First-principles data

Calculations on Mg$_{6}$IrPt$_{5}$ (No. 10) with DFT-r2SCAN yield a Drude plasma energy ħΩ_p of 5.91 eV, a v$_{F}$,rms of 9.37 ×10⁵ m/s, a λ × ρ$_{0}$ of 14.1 ×10⁻¹⁶ Ω m², an ω$_{p}$,min of 5.45 eV, a maximum plasma frequency of 6.45 eV and a product of resistivity and electron mean free path along the most favourable axis of 10.4 ×10⁻¹⁶ Ω m².
With r2SCAN+rVV10, we obtain for Y$_{6}$GaSe$_{4}$ (No. 63) a 4d orbital population per Y atom (occupied states) of 2.1, an Y 4d-band center vs. E$_{F}$ (occupied states) of -2.84 eV, a 4s orbital population per Ga atom (occupied states) of 1.2, a Ga 4s-band center vs. E$_{F}$ (occupied states) of -6.20 eV, a 4p orbital population per Ga atom (occupied states) of 2.6 and a Ga 4p-band center vs. E$_{F}$ (occupied states) of -1.63 eV.
With r2SCAN shifted to the HSE06 gap, we obtain for Cu2(PO4)(OH) (P21/c) a static refractive index n(0) of 1.78, a high-frequency dielectric constant of 3.17, a refractive index at 589 nm of 1.83, a double refraction at long wavelengths of 0.106, a birefringence Δn at 589 nm of 0.126 and a V$_{d}$ of 20.
With DFT-r2SCAN, we obtain for FeCoRh$_{4}$ (No. 123) a formation energy from the elements of 0.0 eV atom⁻¹.